First-principles data

Calculations on an O atom (bonded to 3 In at 2.06 to 2.13 Å) in amorphous InGaZnO4 cooled from the melt at 3 K/ps (sample 4, generated by quenching, no defect introduced) with DFT-r2SCAN (remark: such values missed their lab check; a learned potential made the glass) yield a quadrupole coupling C_Q of ¹⁷O of 3.91 MHz and a field-gradient asymmetry η of 0.47.